First-principles data

[r2SCAN] silicon at a Σ7 (321)[1̄11] symmetrical tilt grain boundary in face-centered cubic rhodium, segregant areal density 1.23 nm^-2 (remark: this method missed its lab check): minimum segregation energy over all sites, relative to the most stable bulk Rh site (negative if bound) = -0.86 eV